First-principles data

## diamond cubic elemental silicon, substitutional boron atom adjacent to a silicon self-interstitial, charge 0, spin 1/2, about Cs symmetry, nucleus: Si with 1 B at 2.02 Å and 3 Si at 2.35 to 2.38 Å, 2.02 Å from the atom with the most spin
r²SCAN on HSE06 geometries results
remark: this charge is never the stable one
site spin magnetisation (Voronoi-cell integration): 0.008 electrons

## beta-trisilicon tetranitride, germanium substituting for silicon, charge -1, spin 1/2, about Cs symmetry, nucleus: Si with 4 N at 1.70 to 1.75 Å, 3.15 Å from the atom with the most spin
PBEsol on HSE06 geometries results
remark: this charge is never the stable one
site spin magnetisation (Voronoi-cell integration): 0.009 electrons

## ordered Hf$_{0.5}$Zr$_{0.5}$O$_2$ (Pc), carbon substituting for oxygen, polar orthorhombic phase, Hf and Zr in alternate (001) planes, charge +1, spin 1/2, on the O site with 2 Hf and 2 Zr at a mean 2.19 Å, about C1 symmetry, nucleus: Hf with 6 O at 2.02 to 2.36 Å and 1 C at 2.53 Å, 2.53 Å from the atom with the most spin
PBEsol on HSE06 geometries results
remark: this charge is never the stable one
site spin magnetisation (Voronoi-cell integration): 0.040 electrons

## cubic gallium(III) phosphide, vacant gallium site adjacent to a vacant phosphorus site, charge -1, spin 1/2, about Cs symmetry, nucleus: Ga with 4 P at 2.36 to 2.38 Å, 3.75 Å from the atom with the most spin, mean of 2 alike
HSE results
remark: this charge is never the stable one
site spin magnetisation (Voronoi-cell integration): 0.011 electrons
N$_s$↑ − N$_s$↓ in the atom's PAW sphere: 0.003 electrons
p-orbital spin population in the atom's PAW sphere: 0.005 electrons
d-projected spin magnetization within the atom's PAW sphere: 0.002 electrons

## 4H-carborundum (P6$_3$mc), iron substituting for silicon, 4H polytype, charge 0, spin 2, on the hexagonal site of Si, about Cs symmetry, nucleus: Si with 4 C at 1.86 to 1.89 Å, 3.09 Å from the atom with the most spin, the lower in isotropic coupling's size of 2 such
HSE results
site spin magnetisation (Voronoi-cell integration): 0.021 electrons
N$_s$↑ − N$_s$↓ in the atom's PAW sphere: 0.002 electrons
p-orbital spin population in the atom's PAW sphere: 0.007 electrons
d-projected spin magnetization within the atom's PAW sphere: 0.005 electrons

## carbon (Fd$\bar{3}$m), substitutional fluorine atom, charge -2, spin 1/2, about Cs symmetry, nucleus: F with 1 C at 1.31 Å, part of the defect, 1.97 Å from the atom with the most spin
r²SCAN on HSE06 geometries results
site spin magnetisation (Voronoi-cell integration): 0.066 electrons

## zinc-blende Si$_{0.5}$Ge$_{0.5}$ (F$\bar{4}$3m), phosphorus substituting for silicon adjacent to a vacant silicon site, an ordered alloy, charge 0, spin 1/2, about C1 symmetry, nucleus: Ge with 3 Si at 2.40 to 2.41 Å, with the most spin
DD-PBE0 on HSE06 geometries results
remark: the ground state is unsure
site spin magnetisation (Voronoi-cell integration): 0.343 electrons

## HfSiO4 (I41/amd), N on O's site, charge +2, spin 1/2, about C1 symmetry, nucleus: Si with 3 O at 1.59 to 1.60 Å and 1 N at 1.84 Å, 1.84 Å from the atom with the most spin
DD-PBE0 on HSE06 geometries results
remark: a lower, rearranged state exists
site spin magnetisation (Voronoi-cell integration): 0.000 electrons

## alpha-quartz SiO2 (P3221), Al on Si's site next to As on Si's site, charge +1, spin 1/2, about C1 symmetry, nucleus: Si with 4 O at 1.59 to 1.68 Å, 1.68 Å from the atom with the most spin
DD-PBE0 on HSE06 geometries results
remark: HSE06, which gave the structure, may spread the hole too far
site spin magnetisation (Voronoi-cell integration): -0.010 electrons

## monoclinic hafnium dioxide (P2$_1$/c), nickel substituting for hafnium, charge -2, spin 1, about C1 symmetry, nucleus: O with 2 Hf at 1.99 to 2.01 Å and 1 Ni at 2.05 Å, 2.05 Å from the atom with the most spin
r²SCAN on HSE06 geometries results
site spin magnetisation (Voronoi-cell integration): 0.066 electrons

## sinoite (disilicon dinitride oxide), aluminum substituting for silicon adjacent to a vacant nitrogen site, charge -1, spin 1/2, about C1 symmetry, nucleus: Si with 1 O at 1.63 Å and 3 N at 1.70 to 1.72 Å, 5.81 Å from the atom with the most spin
HSE results
site spin magnetisation (Voronoi-cell integration): 0.010 electrons
N$_s$↑ − N$_s$↓ in the atom's PAW sphere: 0.003 electrons
p-orbital spin population in the atom's PAW sphere: 0.005 electrons
d-projected spin magnetization within the atom's PAW sphere: 0.002 electrons

## InGaZnO4 (P2/m), F on O's site next to interstitial F, Ga and Zn ordered in rows, charge +1, spin 1/2, on the O site with 2 Ga and 2 Zn at a mean 1.99 Å, about C1 symmetry, nucleus: Ga with 5 O at 1.89 to 2.09 Å, 3.5 Å from the atom with the most spin
PBEsol on HSE06 geometries results
site spin magnetisation (Voronoi-cell integration): 0.000 electrons